crystal & space group & system & theory & remark & result \\
\hline
skutterudite IrAs$_{3}$ & - & P$_{\mathrm{As}}$ center, under the most favorable growth conditions for the defect & r2SCAN with HSE06 band edges & - & defect formation energy ΔH$_{D}$,q (q = 0, E$_{F}$ = E$_{V}$) 0.15 eV \\
DyCr6Ge6 & Amm2 & (100) surface, ending in 2 Ge over Ge and, on the other side, ending in Ge over 3 Cr & r²SCAN & - & mean E$_{surf}$ 1.37 J/m^2; isotropic part of the mean tensile surface stress 1.5 N/m \\
zinc blende ZnS & - & H$_{\mathrm{i}}$–Na$_{\mathrm{Zn}}$ center & HSE06 & - & pairing energy for Fermi energy at the valence band edge (> 0 is attractive) 0.94 eV; pairing energy for Fermi energy at mid-gap (> 0 is attractive) 0.94 eV; pairing energy for Fermi energy at the conduction band edge (> 0 is attractive) -0.29 eV; pairing energy for neutral pair from neutral constituents (> 0 is attractive) 3.66 eV \\
rutile GeO2 & P42/mnm & neutral Ge vacancy, Ge-rich & r²SCAN & - & ΔM$_{tot}$ 0.0 μB \\
SiP$_{2}$O$_{7}$ & P6$_{3}$/m, no. 176 & H$_{\mathrm{i}}$ center & r2SCAN with HSE06 band edges & - & (1+/1−) charge transition level above the VBM 4.68 eV; (1+/1−) charge transition level below the CBM 3.51 eV \\
TaPNCl$_{7}$ & P2$_{1}$/c, no. 14 & Cl–N antisite pair, charge: 0 & r2SCAN+rVV10 & - & defect formation energy E$_{form}$ of a closely spaced antisite pair 3.17 eV \\
FeTaTe2 & P21/c & - & r2SCAN+rVV10 & - & exfoliation energy normalised by in-plane area 23.0 meV/Å^2; exfoliation energy per atom 73 meV atom⁻¹; interlayer binding energy for an energetically more favourable stacking 23.3 meV/Å^2; monolayer density of states at the Fermi level 0.23 per eV per atom; monolayer band overlap 0.10 eV \\
GeAsTe$_{3}$ & P-31m, no. 162 & Vac$_{\mathrm{Te}}^{0}$ center, tellurium chemical potential at its upper limit & r2SCAN+rVV10 & - & defect formation energy (no ionic relaxation) 1.81 eV; ΔM$_{tot}$ 0.0 μB \\
Ga4TiO8 & C2/m & Ga on Ti's site, in the growth that favours it most & r2SCAN with HSE06 band edges & - & defect formation energy ΔH$_{D}$,q (q = +1, E$_{F}$ = E$_{V}$) 1.39 eV; defect formation energy ΔH$_{D}$,q (q = 0, E$_{F}$ = E$_{V}$) 1.64 eV; defect formation energy ΔH$_{D}$,q (q = -1, E$_{F}$ = E$_{V}$) 2.86 eV \\
PtOF2 & Pca21 & Cl on F's site, site 4a at 0.16 0.73 0.17, in equilibrium with the phases into which the crystal would decompose & r2SCAN+rVV10 with HSE06 band edges & - & formation energy ΔE$_{f}$ with the Fermi level at the center of the bandgap 0.91 eV \\
Sc$_{2}$PdAg(100) surface & P4/mmm, no. 123 & top layer 2 Sc, then PdAg & r²SCAN & - & E$_{vac}$ − E$_{F}$ 3.38 eV \\
Mg$_{2}$Ir$_{5}$GeB$_{2}$(210) surface & P4/mbm, no. 127 & top layer Ir$_{2}$B$_{2}$, then Ir & r²SCAN & - & E$_{vac}$ − E$_{F}$ 5.21 eV \\
CaTaO$_{2}$N(100) surface & Pmc2$_{1}$, no. 26 & top layer CaO, then O, from the bulk band edges & r²SCAN & - & E$_{vac}$ − E$_{CBM}$ 1.08 eV \\
IrSbAs & P21/c & Sb vacancy, in the growth that favours it most & r2SCAN with HSE06 band edges & further charges may be stable & formation energy ΔE$_{f}$ with the Fermi level at the center of the bandgap 3.08 eV \\
SnSe$_{5}$(100) surface & C2/m, no. 12 & top layer 2 Se, then SnSe, from the bulk band edges & HSE06 & - & E$_{vac}$ − E$_{VBM}$ 6.03 eV \\
AlAs & - & Vac$_{\mathrm{As}}$–Be$_{\mathrm{Al}}$ center & r²SCAN & - & metastable (2+/1+) charge transition level above the VBM 0.50 eV; metastable (1+/0) charge transition level above the VBM 0.31 eV \\
BaCa(CO3)2 & P321 & N on O's site, site 6g at 0.19 0.51 0.64 & r2SCAN with HSE06 band edges & further charges may be stable & N$_{unpaired}$ (q = 0) 1; N$_{unpaired}$ (q = -1) 0.00 \\
chalcopyrite AgGaSe2 & I-42d & F on Se's site, in the growth that favours it most & r2SCAN+rVV10 with HSE06 band edges & - & defect formation energy ΔH$_{D}$,q (q = +1, E$_{F}$ = E$_{V}$) 0.77 eV; defect formation energy ΔH$_{D}$,q (q = 0, E$_{F}$ = E$_{V}$) 2.10 eV; defect formation energy ΔH$_{D}$,q (q = -1, E$_{F}$ = E$_{V}$) 2.80 eV \\
Cu3PSe4 & I-42m & (101) surface, ending in half a plane of Cu over Se and Cu & r²SCAN & - & outward relaxation of surface Cu atoms relative to the slab center -1.14 Å \\
NaY(PO$_{4}$)F & C2/m, no. 12 & Mg$_{\mathrm{Y}}$ center & r2SCAN with HSE06 band edges & further charges may be stable & ZPL (e⁻ capture at q = 0) 5.67 eV; reorganization energy for electron capture by the q = 0 defect 1.46 eV; average phonon energy for electron capture in charge state 0 84 meV; lower bound on the HR factor for electron capture at charge 0 17.4; classical electron capture barrier ΔE$_{b}$ (initial charge 0) 3.02 eV; vertical emission energy for radiative electron capture by the 0 state 4.20 eV \\
HgZnS$_{2}$ & P-4m2, no. 115 & Vac$_{\mathrm{Zn}}$ center, under the most favorable growth conditions for the defect & r2SCAN with HSE06 band edges & further charges may be stable & defect formation energy ΔH$_{D}$,q (q = +4, E$_{F}$ = E$_{V}$) 0.32 eV; defect formation energy ΔH$_{D}$,q (q = +3, E$_{F}$ = E$_{V}$) 0.69 eV; defect formation energy ΔH$_{D}$,q (q = +2, E$_{F}$ = E$_{V}$) 0.76 eV; defect formation energy ΔH$_{D}$,q (q = +1, E$_{F}$ = E$_{V}$) 1.71 eV; defect formation energy ΔH$_{D}$,q (q = 0, E$_{F}$ = E$_{V}$) 1.95 eV; defect formation energy ΔH$_{D}$,q (q = -2, E$_{F}$ = E$_{V}$) 3.09 eV \\
TbZn3 & Pnma & (101) surface, ending in TbZn over Zn & r²SCAN & - & E$_{vac}$ − E$_{F}$ 3.59 eV \\
AuAsTe & P-1, no. 2 & - & r2SCAN+rVV10 & - & distance between the nearest gold and arsenic atoms 2.51 Å; distance between the nearest arsenic and tellurium atoms 2.66 Å \\
marcasite-type NiSe2 & Pnnm & (010) surface, ending in Se over Ni & r²SCAN & - & surface energy per unit area 0.49 J/m^2 \\
ZrGeO$_{4}$(110) surface & I4$_{1}$/a, no. 88 & top layer O, then O and ZrGe, from the bulk band edges & r²SCAN & - & E$_{vac}$ − E$_{CBM}$ 3.21 eV \\
Ca(OH)Cl & P6$_{3}$mc, no. 186 & Ca$_{\mathrm{i}}$ center & HSE06 & further charges may be stable & (2+/0) charge transition level above the VBM 4.50 eV; (2+/0) charge transition level below the CBM 2.39 eV \\
GdMoO$_{4}$Cl(110) surface & C2/m, no. 12 & top layer Cl, then O & r²SCAN & - & m$_{loc}$ of the uppermost Gd sites 6.86 μB \\
La$_{5}$O$_{2}$NS$_{4}$ & C2/m, no. 12 & Vac$_{\mathrm{S}}$ center, Wyckoff 4i, at 0.34 0 0.76 in direct coordinates & DD-RSH-CAM & further charges may be stable & (2+/1+) charge transition level above the VBM 1.69 eV; (2+/1+) charge transition level below the CBM 0.97 eV \\
Be$_{2}$Ge$_{2}$As$_{3}$P(11-1) surface & C2, no. 5 & top layer GeAs, then BeAs, from the bulk band edges & r²SCAN & - & E$_{vac}$ − E$_{VBM}$ 5.28 eV \\
Mg$_{2}$TaN$_{3}$ & C2/m, no. 12 & W$_{\mathrm{Ta}}$ center & DD-RSH-CAM & further charges may be stable & (1+/0) charge transition level above the VBM 1.73 eV; (1+/0) charge transition level below the CBM 0.67 eV; (0/1−) charge transition level above the VBM 2.20 eV; (0/1−) charge transition level below the CBM 0.20 eV \\
Ta$_{2}$BSe$_{2}$ & R-3m, no. 166 & - & r2SCAN+rVV10 & - & exfoliation energy normalised by in-plane area 24.8 meV/Å^2; exfoliation energy per atom 49 meV atom⁻¹; monolayer density of states at the Fermi level 0.30 per eV per atom; work function W of the 2D sheet 5.33 eV; single-layer thickness (outermost atoms, center to center) 5.89 Å \\
Ag$_{2}$In$_{2}$SeS$_{3}$(001) surface & C2, no. 5 & top layer S, then In, from the bulk band edges & HSE06 & - & E$_{vac}$ − E$_{VBM}$ 6.38 eV \\